Simulation summary

scalar-relativistic Hartree-Fock gives an isolated Mo⁰–Hg⁰ atom pair (lowest electronic state found, relative to the separate atoms) (remark: not checked against measurements) an energy relative to the separated atoms at R = 0.4 Å of 7702.5 eV, an energy relative to the separated atoms at R = 0.45 Å of 5370.6 eV, an energy relative to the separated atoms at R = 0.5 Å of 3830.4 eV, an energy relative to the separated atoms at R = 0.6 Å of 2104.8 eV, an energy relative to the separated atoms at R = 0.7 Å of 1229.3 eV and an energy relative to the separated atoms at R = 0.8 Å of 731.2 eV. CCSD(T)//PBE0-D3(BJ) predicts that the gas-phase reaction SnH3(OiPr) → SnH3 + OiPr (remark: not checked against measurements) has a BDE at 298 K of 334.9 kJ/mol. rev-vdW-DF2//r²SCAN+rVV10 predicts that Mo(CO)6 adsorbed on a full inhibitor layer of hexanethiol (bound by HexSH + OH* → C6H13S* + H2O; 4.5 per nm²), less one molecule per cell, on amorphous Al2O3 with 7.2 OH per nm² (1.11 nm² cell) (remark: not checked against measurements; one patch of a glass that a learned potential made; the slab has a lower form) has a molecular adsorption energy (negative if bound) of -0.46 eV. r²SCAN+rVV10 gives MoO2Br2 adsorbed on pristine (100) surface of TiN (1.16 nm² cell) (remark: not checked against measurements) a molecular adsorption energy (negative if bound) of -4.87 eV. DD-r²SCAN + one-dimensional multiphonon theory with HSE06 coupling predicts that a lithium atom occupying a gallium lattice site adjacent to a nitrogen-site vacancy (Li_Ga–V_N) in GaN (gallium nitride) (net spin 0 μB at charge +1 and 1 μB at charge 0) (remark: one charge is never the lowest (negative U); from an extrapolated curve; such values missed their lab check badly, and real capture can be far faster) has a σ_n (direct multiphonon, 300 K, q = +1) of 4.7e-16 cm². rev-vdW-DF2 gives an adlayer of Cp on Si-terminated HfSi(210) (axes b < c < a) (2.14 nm² cell) (remark: not checked against measurements; at best metastable in rev-vdW-DF2; a forced packing, past saturation; lies above a mixture of thinner and denser layers in rev-vdW-DF2) an average formation energy per adsorbate with respect to CH4 and H2 gases, 4.2 adsorbates/nm² of 5.21 eV. harmonic transition-state theory on RPBE//rev-vdW-DF2 predicts that the reaction MoH2(cyclo[CCHCHCHCH])(Cp)* → MoH2(Cp)* + cyclo[CCHCHCHCH]* on Mo(110) has a log₁₀ of the forward rate constant k_f (s⁻¹) at 200 °C of 4.7, a log₁₀ of the forward rate constant k_f (s⁻¹) at 300 °C of 6.1, a log₁₀ of the forward rate constant k_f (s⁻¹) at 400 °C of 7.1 and a log10 of the reverse rate coefficient in s⁻¹ per surface site at 300 °C, for unit coverages of the reacting species of 5.5. ωB97X-D3(BJ) predicts that the gas-phase silylation reaction MoO2F2 + SiHCl3 → MoO2(SiCl3)F + HF has a r_H–F (new bond in product 2) of 0.93 Å and a Mayer bond order of the second product's new hydrogen–fluorine bond of 0.97.